According to PBEsol, a (010)-oriented slab of Zr₅CaN₆ (~15 Å thick ({110} of the parent cubic lattice), outermost N replaced by C) has a nearest-neighbor distance averaged over all atoms of 2.243 Å, a distance between the outermost atomic planes of 13.17 Å and a distance from a substituted site to the nearest host atom in the film of 2.224 Å.

According to HISS, a (101̄0)-oriented slab of Al₃PdY₃Si₂ (film thickness ~12 Å, plane indexed on the ordered lattice) has a vacuum work function of 2.91 eV.

At the r2SCAN level, Sn replacing Al (site 1 of 4) in orthorhombic Al₇P₆As (Imm2) (sublattice concentration 1/14) shows a unit-cell parameter a of 3.946 Å, a cell length b of 27.36 Å, a unit cell dimension c of 5.504 Å, an average bond length at the dopant site (4 nearest neighbors) of 2.583 Å and a relative change in volume per atom of 1.678 %.

According to HSE06, the (010) facet of orthorhombic ZnCd₄S₄Te (Imm2) (8.3-Å-thick slab) has an electron affinity (EA) of 3.84 eV.

At the r2SCAN level, Sr replacing Cs in cubic RuCs₂Cl₆ (Fm3̄m) (sublattice concentration 1/8) (remark: doubtful: the cells may be in different spin or electronic states, so their differences needn't come from the stated change) shows a largest local spin magnetic moment μ_spin of 1.398 μB.

According to PBEsol, cubic CrAsSe (P2₁3) has a lowest ω_opt(Γ) (< 0 if imaginary) of 95.23 cm⁻¹.

At the PBEsol level, cubic WScRa₂O₆ (Fm3̄m) shows a D(E) averaged from about 0.4 eV below to about 0.4 eV above EF of 0.262 states/eV per atom.

At the r²SCANh level, S replacing Te in rock-salt SnTe (12.5% S substitution) (remark: doubtful: the cells may differ in a second way, such as a distortion that only some of them made, so their differences needn't come from the stated change) shows a calculated occupied-unoccupied gap of 0.352 eV.